Compound  Symmetry  System  Functional  Remark  Result
subsurface chlorine occupying an interstitial position in Si-terminated NbSi2(10-12)  -  1.0 chlorine atoms per nm², in the most stable of the sites lying 2.15 to 4.3 Å under the surface  r2SCAN+rVV10 on rescaled rev-vdW-DF2 geometries  the same calculation in rev-vdW-DF2 missed its lab check on pure metals; metastable, as a structure with a displaced host atom lies over 1 eV lower; reference state: a host atom moved far off its site  energy relative to adsorbed Cl 7.83 eV
bare rhodium (111) substrate  -  band of the Ti-Cl stretch of Cl bonded to Ti (one mode per cell) at the reacting site before the step TiCl3* → TiCl2* + Cl* (earlier: TiCl4 dissociates at its bond to Cl), lateral cell size 1.0 nm²  r2SCAN+rVV10  such values missed their lab check in r2SCAN+rVV10  harmonic frequency ω 439 cm-1
pristine (010) facet of β-phase Ga2O3  -  surface Ga atom (bonded to 3 O, and to Cl of the adsorbate; 0.1 Å above the adsorbate-free surface's top heavy atom; Ga-O 1.81 to 1.91 Å, Ga-adsorbate Cl 2.22 Å) beside reacted ZrCl4 (split into Cl3Zr (on Ga and O) and Cl (on Ga)), θ = 0.73 nm⁻²  HSE06 ΔSCF on r2SCAN+rVV10 geometries  its lab check passed, but had no case like this; the surface is metastable, as it has a lower form; its calibration, in a metal, may not carry over; other products may be lower  EB(Ga 2p3/2) (adsorbate-free surface E_vac = 0, calibrated to one experimental line) 1123.89 eV
a free-standing (111) film of 5 cation layers cut from monoclinic (P21/c) HfO2  -  with 3 HCl taken up on each face per 49 Å² cell  r2SCAN+rVV10  not checked against measurements; sensitive to the arrangement of H; the k-mesh can miss a band edge  mean electron affinity χ of the two faces, referenced to the bulk conduction band minimum 4.50 eV
sapphire (Al2O3)  -  Rh incorporated on the Al sublattice (RhAl), charge -1, spin 1/2, about C1 symmetry, nucleus: Rh with 6 O at 2.03 to 2.21 Å, part of the defect and with the most spin  PBEsol on HSE06 geometries  -  integrated spin magnetization in the atom's Voronoi volume 0.717 electrons
H3PO4-mediated Hf–O bond scission in the HfO2 model cluster Hf(OH)F2-OHf(OH)3 in water  -  3 additional explicit waters, etchant concentration 1 mol/L, via initial coordination of the entering group to the metal  ωB97M-V/C-PCM//B3LYP-D4  this method missed its lab check; includes the metal's uptake of water; the metal may hold too few waters; forms with a further bridge, which can be much lower, were left out  Gibbs free energy of association of the separated reactants into the reactant complex at 25 °C -151.2 kJ/mol; ΔG‡(TS1) vs. separated reactants (Hf–O formation, 25 °C) -126.0 kJ/mol; free energy of intermediate 1 (bond not yet cleaved, new ligand other than water bound to the metal) at 25 °C with respect to the separated reactants -205.4 kJ/mol; G(INT2) − G(separated reactants) at 25 °C (bond intact, new non-aqua ligand on the metal) -128.4 kJ/mol; G(product complex) − G(separated reactants) at 25 °C -190.5 kJ/mol
amorphous indium gallium oxide with an atomic In:Ga ratio of 1:5  -  O atom (bonded to 1 In and 2 Ga at 1.82 to 2.13 Å), pristine, quenched model 4  LAK on r2SCAN geometries  such values missed their lab check; a learned potential made the glass  nuclear quadrupole coupling constant C_Q of ¹⁷O 4.68 MHz
β-Si3N4  -  B-C pair (BSi–CSi), net magnetization 2 μB (q = +1), 1 μB (q = 0), metastable geometry for q = 0  DD-r2SCAN  such values missed their lab check  photoluminescence linewidth at 0 K for recombination of a conduction-band electron with the defect in charge state +1 0.70 eV
gaseous Ni(SiHCl2)(acac)  -  acac: acetylacetonate  PBE0-D3(BJ)//ωB97X-D3(BJ)  a ground state's spin is unsure  singlet–triplet energy difference (triplet minus singlet) -5.0 kJ/mol
GaN  -  Be-F pair (Be_Ga–F_i), lowest-energy structure taken separately for each charge  r2SCAN meta-GGA  not checked against measurements  V_rel (q = 0) 3.2 Å^3; formation energy sensitivity to equibiaxial tensile strain in the (001) plane for the defect with charge 0, ∂E_form/∂ε -117 meV/%; strain sensitivity of the defect formation energy under [100] uniaxial tensile stress, signed minimum over orientations (q = 0) -83 meV/%; rate of change of the formation energy with uniaxial-stress tensile strain along [100], q = 0, highest value over orientations 39 meV/%
N-site-doped AlN (P63mc, [S]/([S]+[N]) = 2.78%, N_S = 1.3×10²¹ cm⁻³)  -  neutral dopants in periodic images, cell of undoped host at r2SCAN, Cs, no SOC  HSE06 on r2SCAN geometries  not checked against measurements  dopant-induced VB edge shift (host-core reference) -0.035 eV; unfolded spectral weight of the valence band maximum 97 %; S character of the VBM 3.3 %; exchange splitting of the valence band maximum (minority minus majority spin) 0.016 eV; ΔEC on doping (host-core aligned) 0.025 eV; fraction of spectral weight preserved at the conduction band edge 76 %
MgO  -  B-B pair (BMg–BMg), charge +1, spin 1/2, about C2 symmetry, nucleus: O with 1 B at 1.43 Å and 4 Mg at 2.01 to 2.41 Å, 1.43 Å from the atom with the most spin, mean of 2 alike  DD-PBE0 on HSE06 geometries  this charge is never the stable one  isotropic hyperfine interaction with the oxygen-17 nucleus -24.2 MHz; axial component of the ¹⁷O hyperfine tensor, (A∥ − A_iso)/2 -11.7 MHz; ¹⁷O quadrupole coupling constant -4.76 MHz; integrated spin magnetization in the atom's Voronoi volume 0.064 electrons
Al4Sb3As  P-43m  B on As's site, an ordered alloy, with the pure elements as reservoirs  HSE06 hybrid DFT  not converged with the cell's size; not checked against measurements  formation energy (charge 0, Fermi level at VBM) 3.83 eV
C on O's site with added H near the interface of amorphous Al2O3 on amorphous InGa3Zn2O8  -  1.0 Å into the amorphous InGa3Zn2O8 from interface 1  r2SCAN meta-GGA  one site in one model; a metastable level in HSE06; the glass itself may hold the carrier; the passivant doesn't stay bonded at the defect; includes a wider rearrangement of the stack; an unsure charge correction; its depth differs with its charge; the same calculation in HSE06 missed its lab check  (+6/+5) charge transition level above the VBM of amorphous InGa3Zn2O8 0.61 eV; (+3/+2) charge transition level above the VBM of amorphous InGa3Zn2O8 1.70 eV
ferroelectric Pca2_1 Hf0.5Zr0.5O2(001) film sandwiched between Ti-terminated TiN(111) electrodes under short-circuit conditions  -  8 cation planes thick, ordered alloy, rock-salt TiN strained to fit the film, single domain, polarization counted from cubic fluorite, with Si in place of all the outermost cations at its top interface  LDA on r2SCAN+rVV10 geometries  not checked against measurements; an interface reacted  average electron barrier of the two contacts, poled up minus poled down -0.29 eV; energy asymmetry between the polar states, E(Pup) − E(P_down) -0.03 J m⁻²
cleavage of SiH2I2* into SiH2I* + I* on a Mo3Si(110) slab terminated by Si and pre-covered by 3.0 CO per nm²  -  simulation cell of 1.35 nm² in the surface plane  optB88-vdW//rev-vdW-DF2  the same calculation in rev-vdW-DF2 missed its lab check on clean surfaces' barriers  transition-state energy referenced to the vapor-phase reactant -1.52 eV; ΔEa,app (covered − clean), with gas-phase reference states 0.06 eV